CoAl6Si2 (P-62m) by r²SCAN → Co-3d N(EF) per eV per Co atom 0.21, Al-3p N(EF) per eV per Al atom 0.11, Si-3p N(EF) per eV per Si atom 0.14
Ru2Rh (Cmcm) by r²SCAN → mean net atomic charge of Ru from Bader analysis 0.08 e, mean net atomic charge of Rh from Bader analysis -0.16 e